HSE06 hybrid DFT gives Pb2CdO2ICl (Cm) a calculated band-gap energy of 2.95 eV.
DFT-LDA predicts that KSnH (Ama2) (-2% biaxial strain in the (001) plane) has an average volume per atom of 24.5 Å^3/atom.
r2SCAN meta-GGA gives NiPdSi (P4₂/mmc) a lowest optical-branch frequency at the BZ center (negative for an imaginary mode) of 132.9 cm^-1, a phonon contribution to the basal-plane electrical resistivity at 300 K of 7.891 uOhm cm, a phonon-limited electrical resistivity ρc at 300 K of 5.167 uOhm cm, a λe-ph of 0.233 and an electronic mean free path ℓ at 300 K of 19.01 nm.
r2SCAN meta-GGA predicts that Cs3Rb2CuSb2 (R-3m) (+1.5% shear strain between [0001] and [11-20]) has an E_strain of 0.134 meV/atom and a shear stress of 0.065 GPa.
HSE06 hybrid DFT gives Ge₃Pb₃C₂ (Cm) a mean density of states in a window of roughly ±0.2 eV centred on EF of 0.175 states/eV per atom.
optB86b-vdW predicts that Sn₈Cu₂NiIn (I4/mmm) has a mean density of states in a window of roughly ±0.4 eV centred on EF of 0.478 states/eV per atom.
DFT-LDA predicts that B2 ZnMn (lattice fixed to that of MnAl) has a mean density of states in a window of roughly ±0.2 eV centred on EF of 0.643 states/eV per atom, a mean magnitude of the group velocity on the Fermi surface of 2.680 10⁵ m/s, a spin polarisation near the Fermi level of -62.75 % and a highest spin moment of any atom of 2.631 μB. Experiment gives unstrained Mn0.50Zn0.50 (alloy, β1, CsCl type, Pm-3m) an ordered moment of 3.4 μB (for Mn, canted, total Mn moment, neutron diffraction).
rVV10 predicts that CdGe₂I₆ (C2/m) has a hole conductivity effective mass (directional harmonic mean) of 1.069 m₀, a Hill shear modulus of 9.23 GPa, a Young's modulus (Voigt–Reuss–Hill average) of 23.93 GPa and a VRH Poisson's ratio of 0.296.